DFT results

Na (110)/GdTaO4 (11-1) contact, fit 4 | r2SCAN+rVV10 with HSE06 band edges (remark: this method failed a lab check: a barrier's change between two metals on one substrate; 4f levels left out) | n-type SBH: 0.551 eV | p-type SBH: 5.05 eV
hexagonal La (0001) on Zr5Al3C (10-11), fit 2 | r2SCAN+rVV10 | work per unit area to separate the interface into two free surfaces: 2.48 J m-2 | minimum atom–atom distance between film and substrate: 2.55 angstrom | contact potential difference: -0.444 eV
CaZn2P2 [P-3m1, No. 164] | DFT-r2SCAN | bulk modulus K: 74 GPa
Ge3Te2Se [P-3m1] | r2SCAN+rVV10 | enthalpy of formation: -0.06 eV/atom